DFT results

TASK predicts that N on Si's site near the interface of pseudomorphic Si0.75Ge0.25 on Si(001) (7.2 angstroms inside the silicon from interface 1) (remark: one site in one model; one charge is only metastable; the same calculation in HSE06 missed its lab check) has a defect transition level (+1/0) above E$_{V}$ of Si$_{0.75}$Ge$_{0.25}$ of -0.09 eV.
DFT-HSE06 gives a near-interface V_O–Cl complex for SiO$_{2}$ on Si$_{0.75}$Ge$_{0.25}$(001) pseudomorphically strained to Si (depth in Si$_{0.75}$Ge$_{0.25}$ = 0.3 Å, relative to interface 1) (remark: one site in one model; this method missed its lab check) a defect transition level (+1/-1) above E$_{V}$ of Si$_{0.75}$Ge$_{0.25}$ of 0.86 eV.
TASK predicts that a Ge vacancy near the interface of HfO$_{2}$/SiO$_{2}$ on Si$_{0.75}$Ge$_{0.25}$(001) pseudomorphically strained to Si (7.3 Å deep in Si$_{0.75}$Ge$_{0.25}$, measured from interface 4 (lower (001) face of Si$_{0.75}$Ge$_{0.25}$ against SiO$_{2}$), 1 Ge + 3 Si neighbours) (remark: one site in one model; one charge is only metastable; a nearby site is lower; a lower state of another sort isn't counted; the defect moves or rebonds away from this site; not converged with the cell's size; the same calculation in HSE06 missed its lab check) has a defect transition level (+1/0) above E$_{V}$ of Si$_{0.75}$Ge$_{0.25}$ of -0.26 eV.